Calculated properties

crystal & space group & theory & result \\
\hline
Cs2 F6 Li1 Ti1 & C2/m & r2SCAN+U & net magnetic moment 0.10 μB per atom \\
C3 Ga3 V4 W2 & C2/c & DFT (r2SCAN) & mean Bader charge (V) 1.22 e; mean Bader charge (W) 0.90 e; mean Bader charge (Ga) -0.49 e; mean Bader charge (C) -1.73 e \\
La4 N4 Zr1 & R$\bar{3}$m & r2SCAN+rVV10 & volume 18.8 Å³ per atom \\
Co1 Pd3 Y4 & P4/mmm & DFT (r2SCAN) & formation energy -0.69 eV per atom \\
Al1 Co2 Ir2 Ti2 Zn1 & P$\bar{4}$m2 & DFT (r2SCAN) & sizes of spin moments (with spin-orbit coupling, Co) 1.28 μB \\
Ag1 O5 Se2 & C2/c & r2SCAN+rVV10 & bulk over shear modulus 1.83; longitudinal sound speed 3.12 km/s; transverse sound speed 1.75 km/s; mean sound speed 1.95 km/s; Debye temperature 236 K; minimum lattice thermal conductivity 0.61 W/(m K) \\
Ca2 Li3 O6 Os1 & C2/m & DFT (r2SCAN) & energy above hull 30 meV/atom; cohesive energy 5.09 eV/atom; density 4.77 g/cm³; formation energy with spin-orbit coupling -2.248 eV/atom \\
C$_{4}$H$_{8}$N$_{2}$O$_{6}$U & C2/c & r2SCAN+rVV10 & distance to the next valence band 0.03 eV \\
MnFeCoGe & F-43m & DFT (r2SCAN) & formation energy -0.08 eV per atom \\
LaNi2PN & Cmcm & DFT (r2SCAN) & mean Bader charge (La) 1.74 e; mean Bader charge (Ni) 0.24 e; mean Bader charge (P) -0.70 e; mean Bader charge (N) -1.51 e \\
K3Ba2PaS6 & C2/m & r2SCAN + SOC & valence spin splitting 0.00 meV; valence spin splitting coefficient α 0.00 eV Å; conduction spin splitting 0.00 meV; conduction spin splitting coefficient α 0.00 eV Å \\
F3 K1 Tl2 & Immm & DFT (r2SCAN) & distance to the next valence band 0.29 eV \\